Relaxed structures from a DFT study of the Zn vacancy at the Se core of the 30° Shockley partial in ZnSe (F-43m)

They can include metastable forms and reference structures, such as a clean host or a free molecule. Learned potentials proposed many of the starting structures, and made any amorphous part.

The defect in the dipole's cell (Se288Zn287, charge -2), relaxed in r2SCAN:
575
Lattice="21.4935 -19.6491 0.9503 20.2659 19.6491 -1.1305 0 0 16.0278" pbc="T T T"
Se 11.003 9.381 -0.535
Zn 27.237 10.267 -0.533
Se 27.235 12.689 -0.499
Se 15.681 6.101 -0.388
Se 22.659 6.131 -0.355
Zn 17.983 6.912 -0.356
Zn 24.946 6.977 -0.418
Se 17.983 9.38 -0.385
Se 24.935 9.414 -0.438
Zn 13.327 10.173 -0.444
Zn 20.294 10.205 -0.384
Se 13.351 12.659 -0.439
Se 20.311 12.661 -0.363
Zn 15.682 13.458 -0.371
Zn 22.631 13.501 -0.397
Zn 22.702 3.682 -0.274
Se 22.664 15.947 -0.331
Zn 18.074 16.758 -0.281
Se 25.244 -0.426 -0.069
Zn 20.584 0.4 -0.083
Zn 27.482 0.466 -0.094
Se 23.114 -3.685 0.096
Zn 18.428 -2.858 0.087
Zn 25.417 -2.885 0.123
Se 16.156 -3.702 0.156
Se 30.199 -3.626 0.231
Se 13.91 -6.956 0.315
Se 27.861 -6.948 0.254
Zn 30.182 -6.134 0.326
Zn 11.555 -2.85 0.253
Zn 9.294 -6.138 0.524
Se 9.273 -3.734 0.582
Zn 32.55 -2.917 0.569
Se 37.226 -3.721 0.652
Zn 4.732 -2.849 0.727
Se 4.801 -0.402 0.83
Se 32.764 -0.417 0.847
Se 39.682 -0.428 0.794
Zn 37.409 0.417 0.847
Zn 2.543 0.424 0.944
Zn 9.438 0.267 1.074
Se 37.58 2.864 1.053
Zn 5.134 3.663 1.198
Zn 33.08 3.797 1.195
Se 33.066 6.209 1.262
Zn 30.737 0.67 1.398
Se 9.819 2.761 1.393
Se 30.751 3.034 1.445
Zn 7.525 6.885 1.418
Zn 28.407 7.034 1.45
Se 12.163 6.039 1.534
Se 28.407 9.452 1.458
Zn 26.087 13.513 1.52
Zn 12.189 3.508 1.574
Se 26.128 6.158 1.581
Zn 14.475 6.865 1.602
Zn 21.473 6.939 1.646
Se 14.488 9.356 1.567
Se 21.46 9.391 1.618
Zn 16.805 10.172 1.615
Zn 23.766 10.229 1.573
Se 16.833 12.644 1.632
Se 23.77 12.668 1.598
Zn 19.157 13.471 1.645
Se 16.94 2.841 1.716
Se 23.893 2.856 1.739
Zn 19.227 3.653 1.738
Zn 26.149 3.726 1.656
Se 19.177 6.115 1.658
Se 19.203 15.93 1.714
Zn 21.537 16.774 1.686
Se 21.785 -0.423 1.936
Se 28.706 -0.408 1.935
Zn 17.117 0.382 1.913
Zn 24.054 0.412 1.916
Se 14.851 -0.426 1.986
Se 24.251 -16.77 2.107
Zn 19.645 -15.945 2.129
Se 19.626 -3.686 2.1
Se 26.636 -3.679 2.149
Zn 14.968 -2.856 2.139
Zn 21.916 -2.872 2.087
Se 19.702 -13.494 2.205
Se 26.661 -13.51 2.232
Zn 22.032 -12.675 2.19
Se 22.041 -10.218 2.212
Zn 17.414 -9.385 2.247
Zn 24.366 -9.415 2.233
Se 17.382 -6.952 2.23
Se 24.352 -6.949 2.195
Zn 26.671 -6.157 2.243
Zn 19.682 -6.128 2.181
Zn 28.954 -2.897 2.191
Zn 15.122 -12.633 2.285
Se 29.016 -10.264 2.326
Se 15.1 -10.206 2.319
Se 31.348 -6.954 2.349
Zn 12.75 -6.115 2.325
Se 12.694 -3.706 2.275
Zn 31.338 -9.454 2.404
Zn 10.461 -9.386 2.467
Se 10.449 -6.974 2.508
Zn 33.684 -6.188 2.509
Se 33.729 -3.7 2.574
Zn 8.145 -2.831 2.597
Se 5.826 -3.714 2.714
Zn 36.084 -2.906 2.659
Se 36.228 -0.436 2.837
Zn 6.022 0.351 2.847
Zn 40.853 0.417 2.809
Se 1.365 -0.416 2.933
Zn 33.987 0.463 2.872
Se 8.226 -0.479 2.975
Zn 36.476 3.721 3.068
Se 6.269 2.829 3.201
Se 34.148 2.889 3.178
Zn 31.91 7.03 3.284
Zn 8.682 3.479 3.423
Se 8.673 6.023 3.424
Se 29.589 6.234 3.44
Zn 29.548 3.83 3.465
Zn 10.995 6.852 3.52
Se 10.999 9.361 3.467
Zn 27.235 10.259 3.475
Se 27.233 12.678 3.508
Se 13.422 2.797 3.641
Se 15.679 6.097 3.622
Zn 24.946 6.974 3.589
Se 17.98 9.376 3.622
Se 24.933 9.409 3.569
Zn 13.322 10.164 3.562
Zn 20.291 10.202 3.624
Se 13.348 12.651 3.566
Se 20.306 12.657 3.644
Zn 15.679 13.453 3.636
Zn 22.626 13.496 3.611
Se 27.331 2.89 3.666
Zn 15.716 3.616 3.699
Zn 22.709 3.681 3.735
Se 22.659 6.129 3.652
Zn 17.984 6.909 3.654
Se 22.655 15.941 3.677
Zn 18.072 16.756 3.727
Se 20.432 2.85 3.758
Se 18.32 -0.42 3.938
Se 25.247 -0.426 3.938
Zn 20.592 0.4 3.922
Zn 27.485 0.466 3.914
Se 11.41 -0.495 3.952
Zn 13.632 0.317 4
Se 20.769 -16.778 4.125
Zn 23.116 -15.955 4.117
Se 23.117 -3.685 4.105
Zn 18.432 -2.863 4.093
Zn 25.42 -2.885 4.131
Se 23.174 -13.493 4.192
Zn 18.567 -12.663 4.217
Zn 25.517 -12.698 4.233
Se 18.566 -10.219 4.246
Se 25.528 -10.224 4.242
Zn 20.882 -9.4 4.216
Se 20.859 -6.95 4.188
Zn 16.208 -6.115 4.233
Zn 23.168 -6.143 4.19
Se 16.148 -3.686 4.157
Se 30.198 -3.626 4.238
Se 16.244 -13.489 4.277
Zn 13.941 -9.377 4.333
Zn 27.863 -9.441 4.317
Se 13.91 -6.956 4.327
Se 27.861 -6.951 4.261
Zn 30.18 -6.134 4.331
Zn 11.557 -2.838 4.321
Se 11.627 -10.203 4.456
Zn 9.292 -6.148 4.532
Se 9.272 -3.754 4.57
Zn 32.549 -2.917 4.575
Se 37.224 -3.724 4.659
Zn 4.724 -2.858 4.739
Se 4.786 -0.415 4.845
Se 39.681 -0.429 4.802
Se 32.763 -0.417 4.854
Zn 37.409 0.416 4.854
Zn 2.537 0.422 4.953
Se 37.579 2.864 5.059
Zn 5.142 3.657 5.205
Zn 33.079 3.799 5.203
Se 33.065 6.211 5.27
Zn 30.737 0.671 5.406
Zn 7.534 6.866 5.414
Se 9.902 2.751 5.477
Se 30.751 3.035 5.453
Se 12.179 6.075 5.544
Zn 28.408 7.034 5.458
Se 28.407 9.45 5.467
Zn 26.086 13.506 5.527
Zn 12.225 3.567 5.635
Se 26.129 6.158 5.588
Zn 14.491 6.884 5.62
Se 14.493 9.37 5.575
Se 21.46 9.392 5.625
Zn 16.811 10.18 5.624
Zn 23.766 10.227 5.58
Se 16.835 12.65 5.64
Se 23.768 12.665 5.605
Se 16.943 2.847 5.728
Se 23.895 2.856 5.748
Zn 26.151 3.726 5.664
Se 19.179 6.118 5.666
Zn 21.475 6.941 5.654
Zn 19.159 13.474 5.654
Se 19.203 15.932 5.722
Zn 21.538 16.775 5.695
Zn 19.23 3.658 5.75
Se 21.785 -0.42 5.941
Se 28.706 -0.407 5.944
Zn 10.174 0.247 5.865
Zn 17.137 0.391 5.936
Zn 24.054 0.412 5.922
Se 14.877 -0.423 6
Se 24.254 -16.771 6.115
Zn 19.644 -15.946 6.137
Se 19.624 -3.684 6.105
Zn 21.915 -2.87 6.093
Se 19.702 -13.495 6.213
Se 26.663 -13.515 6.236
Zn 22.032 -12.675 6.198
Se 22.041 -10.218 6.22
Zn 24.365 -9.414 6.24
Se 17.379 -6.945 6.235
Se 24.352 -6.948 6.203
Zn 26.671 -6.156 6.249
Zn 19.681 -6.126 6.187
Se 26.636 -3.678 6.157
Zn 14.98 -2.851 6.171
Zn 28.954 -2.897 6.198
Zn 15.122 -12.631 6.293
Se 29.019 -10.277 6.327
Se 15.1 -10.205 6.328
Zn 17.412 -9.379 6.253
Zn 12.75 -6.13 6.348
Se 12.71 -3.72 6.301
Zn 31.335 -9.453 6.403
Se 31.347 -6.954 6.351
Zn 10.461 -9.387 6.478
Se 10.447 -6.976 6.519
Zn 33.684 -6.188 6.514
Se 33.729 -3.7 6.58
Zn 8.144 -2.851 6.571
Se 5.823 -3.723 6.719
Zn 36.084 -2.906 6.666
Se 36.228 -0.436 6.844
Zn 6.045 0.387 6.819
Zn 40.853 0.417 6.817
Se 1.364 -0.415 6.945
Zn 33.987 0.464 6.879
Se 8.2 -0.523 6.993
Zn 36.476 3.721 7.075
Se 6.297 2.848 7.204
Se 34.148 2.889 7.184
Zn 31.91 7.032 7.293
Se 8.679 6.04 7.433
Se 29.589 6.235 7.449
Zn 8.721 3.499 7.465
Zn 29.549 3.831 7.473
Zn 10.994 6.885 7.525
Se 11 9.387 7.47
Zn 27.238 10.265 7.484
Se 27.238 12.684 7.517
Se 15.687 6.109 7.633
Zn 24.949 6.977 7.596
Se 17.986 9.385 7.63
Se 24.936 9.413 7.576
Zn 13.326 10.175 7.571
Zn 20.296 10.208 7.632
Se 13.351 12.661 7.573
Zn 15.683 13.459 7.644
Zn 22.632 13.503 7.618
Se 13.437 2.814 7.666
Se 27.331 2.891 7.674
Zn 15.724 3.624 7.731
Zn 22.709 3.685 7.743
Se 22.662 6.132 7.659
Zn 17.989 6.916 7.667
Se 20.312 12.663 7.652
Se 22.666 15.948 7.683
Zn 18.074 16.758 7.735
Se 20.434 2.856 7.768
Se 18.331 -0.416 7.948
Se 25.244 -0.424 7.946
Zn 20.594 0.406 7.933
Zn 27.483 0.467 7.921
Se 11.455 -0.441 8.002
Se 20.769 -16.778 8.132
Zn 23.117 -15.954 8.122
Se 23.114 -3.682 8.112
Zn 18.427 -2.856 8.1
Zn 25.417 -2.883 8.137
Zn 13.744 0.324 8.078
Se 23.176 -13.492 8.198
Zn 18.567 -12.66 8.223
Zn 25.52 -12.697 8.236
Se 25.53 -10.223 8.247
Zn 20.88 -9.396 8.223
Se 20.858 -6.946 8.195
Zn 16.208 -6.102 8.243
Zn 23.166 -6.14 8.197
Se 16.15 -3.679 8.177
Se 30.199 -3.627 8.244
Se 16.244 -13.489 8.284
Se 18.565 -10.216 8.251
Zn 13.942 -9.375 8.345
Zn 27.866 -9.444 8.316
Se 13.914 -6.956 8.344
Se 27.862 -6.952 8.265
Zn 30.182 -6.136 8.337
Zn 11.54 -2.84 8.308
Se 11.627 -10.201 8.467
Zn 9.298 -6.136 8.546
Se 9.264 -3.742 8.576
Zn 32.55 -2.917 8.582
Se 37.227 -3.72 8.666
Zn 4.737 -2.843 8.741
Se 4.806 -0.399 8.835
Se 39.682 -0.427 8.811
Se 32.763 -0.417 8.86
Zn 37.41 0.416 8.862
Zn 2.553 0.423 8.957
Se 37.579 2.864 9.066
Zn 5.146 3.662 9.2
Zn 33.08 3.799 9.21
Se 33.066 6.21 9.277
Zn 30.736 0.671 9.412
Zn 7.535 6.884 9.416
Se 9.933 2.758 9.496
Se 30.751 3.035 9.46
Se 12.178 6.126 9.537
Zn 28.408 7.038 9.466
Se 28.409 9.456 9.475
Zn 26.093 13.523 9.532
Se 26.13 6.161 9.597
Zn 14.497 6.899 9.63
Se 14.5 9.386 9.581
Se 21.466 9.398 9.633
Zn 16.817 10.189 9.632
Zn 23.771 10.235 9.587
Se 16.84 12.658 9.647
Se 23.776 12.674 9.612
Se 16.947 2.846 9.739
Zn 12.26 3.628 9.686
Zn 26.15 3.728 9.672
Se 19.185 6.124 9.674
Zn 21.478 6.946 9.661
Zn 19.165 13.48 9.66
Se 19.21 15.938 9.729
Zn 21.546 16.779 9.7
Se 23.895 2.859 9.756
Zn 19.217 3.659 9.759
Zn 17.047 0.359 9.914
Zn 24.05 0.414 9.932
Se 21.781 -0.418 9.954
Se 28.706 -0.407 9.95
Zn 10.289 0.257 10.039
Se 24.258 -16.768 10.119
Zn 19.644 -15.944 10.142
Se 19.619 -3.678 10.115
Zn 21.908 -2.867 10.101
Se 14.81 -0.346 10.125
Se 19.702 -13.494 10.218
Se 26.666 -13.508 10.239
Zn 22.032 -12.673 10.203
Se 22.041 -10.216 10.225
Zn 24.365 -9.412 10.244
Se 17.38 -6.944 10.242
Se 24.352 -6.946 10.208
Zn 19.678 -6.118 10.195
Se 26.635 -3.677 10.162
Zn 28.954 -2.897 10.205
Zn 14.962 -2.726 10.159
Zn 15.123 -12.632 10.3
Se 29.02 -10.264 10.333
Se 15.103 -10.207 10.336
Zn 17.413 -9.376 10.26
Zn 26.671 -6.155 10.253
Zn 12.748 -6.089 10.35
Se 12.706 -3.685 10.296
Zn 31.339 -9.448 10.415
Se 31.349 -6.949 10.36
Zn 10.462 -9.375 10.487
Se 10.451 -6.964 10.532
Zn 33.686 -6.184 10.522
Se 33.73 -3.697 10.587
Zn 8.157 -2.815 10.588
Se 5.836 -3.705 10.724
Zn 36.085 -2.904 10.673
Zn 6.061 0.399 10.809
Zn 40.86 0.419 10.824
Se 36.228 -0.434 10.851
Zn 33.987 0.464 10.886
Se 8.217 -0.492 11.043
Se 1.374 -0.411 10.95
Zn 36.477 3.721 11.082
Se 6.293 2.862 11.205
Se 34.149 2.889 11.191
Zn 31.91 7.033 11.298
Zn 8.716 3.531 11.435
Se 8.68 6.064 11.435
Zn 29.548 3.831 11.48
Se 29.59 6.236 11.456
Zn 11.007 6.883 11.538
Se 11.003 9.389 11.484
Zn 27.24 10.275 11.49
Se 27.244 12.696 11.523
Se 13.41 2.753 11.611
Se 15.692 6.109 11.634
Zn 24.948 6.981 11.604
Se 17.99 9.389 11.637
Se 24.939 9.418 11.584
Zn 13.329 10.179 11.578
Zn 20.299 10.212 11.638
Se 13.353 12.664 11.581
Zn 22.637 13.508 11.624
Se 27.331 2.891 11.681
Zn 15.631 3.604 11.699
Se 22.662 6.134 11.667
Zn 17.985 6.919 11.669
Se 20.317 12.668 11.659
Zn 15.684 13.461 11.651
Se 22.675 15.954 11.691
Zn 18.076 16.76 11.74
Se 20.43 2.853 11.774
Zn 22.703 3.684 11.751
Zn 20.565 0.399 11.939
Zn 27.482 0.467 11.928
Se 11.69 -0.361 11.981
Se 18.304 -0.41 11.953
Se 25.244 -0.425 11.953
Se 20.77 -16.776 12.137
Zn 23.117 -15.952 12.122
Se 23.113 -3.683 12.118
Zn 25.416 -2.884 12.144
Zn 18.403 -2.842 12.105
Se 23.175 -13.49 12.203
Zn 18.568 -12.66 12.23
Zn 25.517 -12.692 12.236
Zn 20.882 -9.395 12.229
Se 20.857 -6.946 12.201
Zn 16.204 -6.086 12.242
Zn 23.166 -6.14 12.204
Se 16.132 -3.672 12.165
Se 16.246 -13.489 12.291
Se 18.567 -10.216 12.257
Se 25.529 -10.219 12.252
Zn 13.941 -9.369 12.347
Zn 27.863 -9.432 12.319
Se 13.913 -6.951 12.339
Se 27.861 -6.944 12.271
Zn 30.183 -6.133 12.345
Se 30.199 -3.624 12.252
Zn 11.532 -2.719 12.281
Se 11.629 -10.201 12.472
Zn 9.303 -6.111 12.555
Se 9.278 -3.713 12.594
Zn 32.55 -2.916 12.589
Se 37.228 -3.718 12.673
Zn 4.745 -2.832 12.744
Se 4.82 -0.386 12.845
Se 39.684 -0.426 12.816
Se 32.763 -0.416 12.868
Zn 37.411 0.417 12.868
Zn 2.558 0.423 12.965
Se 37.581 2.865 13.073
Zn 5.131 3.672 13.192
Zn 33.08 3.798 13.216
Se 33.067 6.21 13.283
Zn 30.736 0.671 13.419
Zn 7.522 6.909 13.404
Se 9.893 2.787 13.484
Se 30.751 3.035 13.467
Zn 12.25 3.571 13.525
Zn 28.407 7.037 13.472
Se 28.407 9.455 13.48
Zn 26.097 13.529 13.536
Se 12.178 6.093 13.558
Se 26.129 6.16 13.603
Zn 14.491 6.889 13.615
Se 14.497 9.378 13.589
Se 21.466 9.396 13.64
Zn 16.814 10.185 13.635
Zn 23.771 10.238 13.593
Se 23.78 12.679 13.619
Zn 10.202 0.256 13.7
Se 16.928 2.83 13.722
Zn 26.149 3.727 13.678
Se 19.179 6.116 13.679
Zn 21.472 6.943 13.667
Se 16.839 12.655 13.654
Zn 19.163 13.478 13.666
Se 19.209 15.936 13.735
Zn 21.543 16.779 13.705
Se 23.894 2.857 13.762
Zn 19.2 3.648 13.756
Se 14.807 -0.432 13.904
Zn 17.033 0.347 13.948
Zn 24.047 0.412 13.937
Se 21.779 -0.42 13.956
Se 28.706 -0.407 13.957
Se 24.252 -16.766 14.124
Zn 19.646 -15.944 14.149
Se 19.616 -3.68 14.116
Zn 21.906 -2.869 14.106
Se 19.704 -13.494 14.226
Se 26.661 -13.5 14.244
Zn 22.034 -12.674 14.21
Se 22.042 -10.216 14.232
Se 17.378 -6.945 14.242
Se 24.353 -6.947 14.216
Zn 19.677 -6.12 14.2
Se 26.636 -3.678 14.17
Zn 28.954 -2.897 14.212
Zn 14.981 -2.781 14.196
Zn 15.123 -12.631 14.306
Se 15.101 -10.205 14.34
Se 29.016 -10.247 14.337
Zn 17.413 -9.377 14.264
Zn 24.367 -9.413 14.252
Zn 26.671 -6.156 14.263
Zn 12.748 -6.097 14.345
Se 12.702 -3.697 14.271
Zn 31.341 -9.446 14.424
Se 31.35 -6.947 14.369
Zn 10.461 -9.38 14.49
Se 10.45 -6.969 14.534
Zn 33.687 -6.183 14.53
Se 33.73 -3.696 14.595
Zn 8.178 -2.844 14.623
Se 5.845 -3.691 14.733
Zn 36.086 -2.904 14.68
Zn 40.857 0.419 14.829
Se 36.229 -0.434 14.858
Zn 5.991 0.434 14.855
Zn 33.987 0.464 14.893
Se 1.37 -0.412 14.954
Se 8.212 -0.437 14.952
Zn 36.477 3.721 15.089
Se 6.273 2.881 15.21
Se 34.149 2.889 15.198
Zn 31.91 7.029 15.304
Zn 8.681 3.615 15.407
Se 8.664 6.107 15.432
Zn 29.548 3.83 15.486
Se 29.589 6.234 15.461
Zn 11.007 6.877 15.542
Se 13.43 2.807 15.637
Se 27.331 2.89 15.687
Zn 15.721 3.617 15.698
Se 20.427 2.851 15.775
Se 11.452 -0.464 15.941
Zn 13.74 0.327 15.906
Se 18.32 -0.422 15.961
Se 20.77 -16.776 16.145
Zn 23.117 -15.952 16.133
Se 23.176 -13.491 16.212
Zn 18.568 -12.661 16.236
Zn 25.52 -12.696 16.249
Zn 20.881 -9.398 16.236
Se 20.857 -6.948 16.207
Zn 23.166 -6.142 16.21
Se 16.245 -13.489 16.297
Se 18.565 -10.217 16.263
Se 25.53 -10.222 16.263
Zn 27.863 -9.439 16.336
Zn 16.21 -6.122 16.254
Zn 13.94 -9.375 16.352
Se 11.627 -10.204 16.476
